First-principles data

crystal	system	theory	remark	transition level above valence band of monoclinic HfO2 (-2/-3) [eV]
V_O–2H complex near the interface of m-HfO₂(001) on a-SiO₂	5.9 Å into the monoclinic HfO2 from interface 1	r2SCAN	one site in one model; one charge is only metastable; its depth differs with its charge; the same calculation in HSE06 missed its lab check	4.79